GaN, In–vacancy complex (InGa–VGa), charge -2, spin 1/2, about Cs symmetry, nucleus: Ga with 4 N at 1.94 to 1.95 Å, 4.4 Å from the atom with the most spin, mean of 2 alike by DD-PBE0 on HSE06 geometries (remark: rough, as it's sensitive to the k-mesh; the isotropic part lacks core polarization) -> isotropic hf interaction constant a of ⁶⁹Ga -6.04 MHz, dipolar hyperfine coupling T(⁶⁹Ga) (A∥ = A_iso + 2T) 0.91 MHz